Simulation summary

According to PBEsol+DMFT, MnN2Si (space group P63/mmc) (on the lattice of MnCN2) has a highest long-lived on-site d-electron moment in the paramagnetic (PM) phase of 3.519 μ_B and a largest unscreened (instantaneous) d-shell local moment of 3.715 μ_B.